Simulation summary

In$_8$AsO$_8$(111) (Fm$\bar{3}$m)
functional: GGA-PBEsol
surface energy σ: 0.41 J/m2

Ca$_2$Pb$_3$O$_8$(10$\bar{1}$) (C2/m)
functional: r2SCAN meta-GGA
surface energy σ: 0.60 J/m2

Cs$_3$RbTe$_3$S$_3$(01$\bar{1}$) (P1)
functional: r2SCAN+rVV10
surface energy σ: 0.27 J/m2

Rb$_2$TeS$_2$(221) (Cmc2$_1$)
functional: r2SCAN+rVV10
surface energy σ: 0.34 J/m2

V$_2$C (vanadium hemicarbide) (P$\bar{3}$m1), (01$\bar{1}$2) slab
functional: r2SCAN meta-GGA
surface energy σ: 2.90 J/m2

YTaIr$_2$Sb$_2$(111) (I$\bar{4}$2d)
functional: r2SCAN meta-GGA
remark: may be polar
surface energy σ: 1.78 J/m2

YRhTe (F-43m), (110) surface
functional: r2SCAN+rVV10
surface energy σ: 1.21 J/m2

Sr$_{14}$Ge$_{11}$N$_6$(011) (Pmmn)
functional: r2SCAN+rVV10
surface energy σ: 0.88 J/m2

ScMn$_2$Co$_4$Ga(001) (P4/mmm)
functional: r2SCAN meta-GGA
surface energy σ: 1.92 J/m2

Sc$_2$BiTe(011) (Pbcm)
functional: r2SCAN+rVV10
surface energy σ: 0.96 J/m2

Pb$_2$GeO$_6$(30$\bar{3}$2) (P321)
functional: r2SCAN meta-GGA
surface energy σ: 0.99 J/m2

MgNiSi (Pnma), (102) surface, no spin
functional: r2SCAN meta-GGA
surface energy σ: 1.38 J/m2

KMg$_2$ScSe$_2$S$_2$(01$\bar{1}$4) (P$\bar{3}$m1)
functional: r2SCAN meta-GGA
surface energy σ: 0.54 J/m2

FeTiTe (F-43m), (331) surface, no spin
functional: r2SCAN+rVV10
remark: may be polar
surface energy σ: 2.03 J/m2

LiLuTaN$_3$(10$\bar{1}$) (C2)
functional: r2SCAN meta-GGA
surface energy σ: 1.05 J/m2

In3AlTi2Se10 (Cm), (010) surface
functional: r2SCAN+rVV10
surface energy σ: 0.60 J/m2